Simulation summary

formula  symmetry  case  theory  remark  substitution energy [eV]
TiTa2Si3C6  P3m1  N substituting for C (NC) (site 5 of 6), site fraction 1/18  BEEF-vdW  doubtful: it includes the strain energy of another functional's geometry  -1.43
SnAlNb4C2  P-6m2  B substituting for C (BC), site fraction 1/8  GGA-PBEsol  -  0.27
Cu9Ca2Sr  C2/m  Ag substituting for Cu (AgCu) (site 2 of 3), site fraction 1/27  MS1  doubtful: it includes the strain energy of another functional's geometry  -0.04
Mo3W2Ta3  R-3m  Nb substituting for Ta (NbTa), site fraction 1/12  HSE  -  0.13
ullmannite-type IrSbSe  P2_13  Ru substituting for Ir (RuIr), site fraction 1/8  LDA  doubtful: it includes the strain energy of another functional's geometry  0.92
Ta2RuSi2  C2/m  Al substituting for Si, 1 in 12  MS0  doubtful: it includes the strain energy of another functional's geometry  0.60
AgCo  R-3m  Zn substituting for Co (ZnCo), site fraction 1/16  GGA-PBEsol  -  -1.06
Ga3InP2As2  Amm2  Sn substituting for As (SnAs), site fraction 1/8  GGA-PBEsol  doubtful  1.54
Ag11Sr3  C2/m  Y substituting for Sr (YSr) (16-fold site), site fraction 1/6  rMS-RPBEl  doubtful: it includes the strain energy of another functional's geometry  -0.15
CuInSTe  Cc  P substituting for Te, 1 in 8  PET-OMat-S (machine-learned potential)  -  0.46
L21 AlCu2Ti  -  Sb substituting for Cu (SbCu), site fraction 1/16  r²SCAN-L  doubtful: it includes the strain energy of another functional's geometry  2.24
barium metatitanate  C222_1  P substituting for O (PO) (site 3 of 5), site fraction 1/18  r²SCAN  -  7.00
Ca2MgS3  P-3m1  Li substituting for Mg, 1 in 4  MACE-MPA-0 (machine-learned potential)  -  1.06
GeCu2O4  C2/c  Zn substituting for Ge (ZnGe), site fraction 1/4  LDA  doubtful: it includes the strain energy of another functional's geometry  1.38
chromium diarsenide  Pnn2  Se substituting for As (SeAs), site fraction 1/24  r²SCAN  -  -0.48
Ga4CuPt3Y2  C222  Lu substituting for Y (LuY), site fraction 1/6  HSE  -  0.26